Computed values

AMSET (on r2SCAN's bands) run on Cd3Te2S (No. 36), light: sun, lifetime: 1, gap: HSE06, bands: semilocal finished: electron mobility (μe) of the cell's absorber = 436.5 cm²/Vs, hole drift mobility in the PV cell = 18.8 cm²/Vs